First-principles data

Within DFT (PBE), TiSi4C5 (R3m) ((11-20) in-plane biaxial strain of -2.4%) is found to have a calculated band gap of 0.96 eV.
Within PBE0@PBE, Cd3SeTe2 (P3m1) (-0.5% uniaxial strain along [1-100]) is found to have a calculated band gap of 1.59 eV.